## Na6SnSb (P-3m1), element: Sn
r²SCAN, calibrated results
IS (119Sn): 2.16 mm/s

## Ir1 O4 P1 Sn3 (R3)
r²SCAN+rVV10, calibrated results
IS (119Sn): 2.51 mm/s